Formula	Space group	System	Method	Electron affinity χ [eV]
monoclinic Ca2BiF	P2_1/c	(001) surface, 3.4 Å film	r²SCAN	2.45